Simulation summary

[r2SCAN] Y8Ge5Se (I-4): ΔEf = -1.1 eV atom⁻¹
[r2SCAN+rVV10] L10 AgSbTe2: ΔEf = 0.0 eV atom⁻¹ [observed: AgSbTe2 (Fm-3m): formation enthalpy -44.5 kJ/mol (298 K, EMF)]
[r2SCAN+rVV10] La2ZnO4 (Pnma): ΔEf = -3.1 eV atom⁻¹
[r2SCAN] Cu2SnSe2S (Cmc21): ΔEf = -0.3 eV atom⁻¹
[r2SCAN+rVV10] MgHg2CdS4 (I-42m): ΔEf = -0.7 eV atom⁻¹
[PBEsol] ScHfTi2Sb2 (I4mm): ΔEf = -0.7 eV atom⁻¹
[HSE06+D3] ThTe3 (P21/m): ΔEf = -1.1 eV atom⁻¹
[r2SCAN] Ga2SiTe (P-4m2): ΔEf = -0.2 eV atom⁻¹
[r2SCAN] BaLaSn (I4/mmm): ΔEf = -0.7 eV atom⁻¹
[r2SCAN] GdInO3 (P63cm): ΔEf = -2.8 eV atom⁻¹
[r2SCAN] Sc3Ge (P42/n): ΔEf = -0.6 eV atom⁻¹
[r2SCAN] La7Ir5 (C2/m): ΔEf = -0.7 eV atom⁻¹
[HSE06] Na3LiGa4Si8O24 (P2): ΔEf = -2.6 eV atom⁻¹
[r2SCAN] RaSiO3 (Pm-3m): ΔEf = -2.5 eV atom⁻¹
[r2SCAN] AlAsO4 (P3121): ΔEf = -2.2 eV atom⁻¹ [observed: formation enthalpy -1431.1 kJ/mol (298.15 K)]
[r2SCAN] CsLaZnTe3 (Cmcm): ΔEf = -1.4 eV atom⁻¹
[r2SCANh] Ga2TeS2 (I41md): ΔEf = -0.7 eV atom⁻¹
[r2SCAN] Zr3Ag4Zn2 (Cccm): ΔEf = -0.2 eV atom⁻¹
[r2SCAN+rVV10] Ba2MgIr4Ge4 (Cmcm): ΔEf = -0.7 eV atom⁻¹
[r2SCAN+rVV10] Ba2CuO3 (Immm): ΔEf = -2.3 eV atom⁻¹
[r2SCAN] Fe5Ir3 (Cmmm): ΔEf = -0.2 eV atom⁻¹
[r2SCAN] TlBrF (P4/mbm): ΔEf = -1.4 eV atom⁻¹
[r2SCAN] Pd5Se4 (I4/m): ΔEf = -0.3 eV atom⁻¹
[r2SCAN+rVV10] Cu2MgIn2S5 (Cm): ΔEf = -0.8 eV atom⁻¹